Simulation summary

With transition-state theory on rev-vdW-DF2//r2SCAN+rVV10, we obtain for bis(cyclopentadienyl)dimethylhafnium adsorbed on a full inhibitor layer of butanal (bound by butanal → C4H7O* + ½ H2; 4.0 per nm²), less one molecule per cell, on bare W(110) (1.48 nm² cell) (remark: not checked against measurements; with estimated vibrations) an Arrhenius parameter E_a of molecular desorption at 250 °C of 0.65 eV, a log10 of the rate coefficient for molecular desorption in s⁻¹ at 150 °C of 10.0, a log10 of the rate coefficient for molecular desorption in s⁻¹ at 250 °C of 11.5 and a log10 of the rate coefficient for molecular desorption in s⁻¹ at 350 °C of 12.5.